r2SCAN predicts that V5WSi2 (P-4m2) (remark: metallic, and in good metals electrons carry most of the heat) has a bulk-to-shear modulus ratio of 2.05, a longitudinal speed of sound of 6.85 km/s, a shear-wave speed c_s of 3.73 km/s, an average sound velocity of 4.16 km/s, a Debye temperature of 524 K and a minimum lattice contribution to the thermal conductivity of 1.4 W/m-K.